Simulation summary

SrSnO$_3$/AgNbO$_3$ heterostructure on a (001) KTaO$_3$ substrate by a dielectric-dependent hybrid + SOC (remark: this method failed a lab check: barrier for electrons) => conduction band offset of the second layer with respect to the first layer -0.874 eV
orthorhombic Ag$_3$Sn(100)/orthorhombic AlGaN$_2$(010) [wurtzite (10-10)] interface by r2SCAN+rVV10 (remark: this method failed a lab check: work of separation) => interface separation energy 1.58 J/m^2
cubic KBr(110) contacted by monoclinic TaSb$_2$(001) by r2SCAN+rVV10 with HSE06 band edges (remark: this method failed a lab check: a barrier's change between two metals on one substrate) => electron Schottky barrier 2.99 eV, hole Schottky barrier 2.53 eV
Ti gate electrode on ZrO$_2$ by r2SCAN with HSE06 band edges (remark: a learned potential made the glass; doubtful) => hole Schottky barrier 4.17 eV
SiO$_2$(100) [P4$_1$2$_1$2]/triclinic HfZrO$_4$(101) [baddeleyite (-101)] by r2SCAN+rVV10 with HSE06 band edges => valence band offset of the film with respect to the substrate -0.241 eV, conduction band offset of the film with respect to the substrate 1.95 eV
In0.8125Ga0.1875As/In0.25Al0.1875Ga0.5625Sb on InAs(001) by HSE06 + SOC => conduction band offset of the second layer with respect to the first layer 1.02 eV, valence band offset of the first layer with respect to the second layer -0.582 eV, calculated band gap E$_g$ of the first layer 0.262 eV, calculated band gap E$_g$ of the second layer 0.699 eV
Fm-3m Ir(111) on P-3m1 MgCl2(0001) by r2SCAN+rVV10 (remark: this method failed a lab check: work of separation) => interface separation energy 0.340 J/m^2
MoTeS/HfS$_2$ van der Waals heterostructure by HSE06 with r2SCAN's spin-orbit shift => calculated band gap E$_g$ of the bottom layer 2.01 eV, calculated band gap E$_g$ of the top layer 1.49 eV